Within r²SCAN+U, InAl2TiO6 (space group R32) is found to have a calculated band-gap energy of 3.17 eV.